r2SCAN+rVV10 predicts that C4H6N2O7SSr (#2) has an average Bader volume of Sr of 16.4 Å^3, an average Bader volume of C of 6.1 Å^3, an average Bader volume of O of 17.0 Å^3, an average Bader volume of N of 15.0 Å^3, an average Bader volume of H of 1.9 Å^3 and an average Bader volume of S of 20.3 Å^3.

r2SCAN predicts that Cu2NiSn (#123) has an average Bader volume of Cu of 12.3 Å^3, an average Bader volume of Ni of 12.6 Å^3 and an average Bader volume of Sn of 16.5 Å^3.

r2SCAN predicts that BaSr2CaRh (P4/mmm) has an average Bader volume of Ba of 50.8 Å^3, an average Bader volume of Sr of 29.2 Å^3, an average Bader volume of Ca of 26.4 Å^3 and an average Bader volume of Rh of 69.1 Å^3.

r2SCAN predicts that Mo4Ti4V3 (#12) has an average Bader volume of Ti of 11.3 Å^3, an average Bader volume of V of 13.2 Å^3 and an average Bader volume of Mo of 21.1 Å^3.

r2SCAN+rVV10 gives ScSe4Sr2Y (#10) an average Bader volume of Sr of 18.9 Å^3, an average Bader volume of Y of 15.9 Å^3, an average Bader volume of Sc of 12.4 Å^3 and an average Bader volume of Se of 34.5 Å^3.

r2SCAN gives Ba2Ga3Ge (#69) an average Bader volume of Ba of 29.4 Å^3, an average Bader volume of Ga of 26.7 Å^3 and an average Bader volume of Ge of 30.9 Å^3.

r2SCAN gives Sc5RuAl4 (P4/mmm) an average Bader volume of Sc of 11.9 Å^3, an average Bader volume of Ru of 25.3 Å^3 and an average Bader volume of Al of 25.3 Å^3.

r2SCAN+rVV10 gives C10H12ClNO3S (#2) an average Bader volume of C of 10.0 Å^3, an average Bader volume of H of 6.1 Å^3, an average Bader volume of O of 17.9 Å^3, an average Bader volume of N of 13.2 Å^3, an average Bader volume of S of 5.7 Å^3 and an average Bader volume of Cl of 29.9 Å^3.

r2SCAN+rVV10 gives Br5HPbRb2 (#36) an average Bader volume of Rb of 27.6 Å^3, an average Bader volume of Pb of 25.9 Å^3, an average Bader volume of H of 5.5 Å^3 and an average Bader volume of Br of 41.3 Å^3.

r2SCAN+rVV10 predicts that Br8CsGa2K (#148) has an average Bader volume of Cs of 39.3 Å^3, an average Bader volume of K of 22.6 Å^3, an average Bader volume of Ga of 12.7 Å^3 and an average Bader volume of Br of 41.3 Å^3.

r2SCAN+rVV10 predicts that ClH8N4P (#60) has an average Bader volume of P of 3.6 Å^3, an average Bader volume of N of 18.2 Å^3, an average Bader volume of H of 3.3 Å^3 and an average Bader volume of Cl of 34.1 Å^3.

r2SCAN+rVV10 predicts that BiMnSe2 (#166) has an average Bader volume of Bi of 33.7 Å^3, an average Bader volume of Mn of 10.7 Å^3 and an average Bader volume of Se of 27.4 Å^3.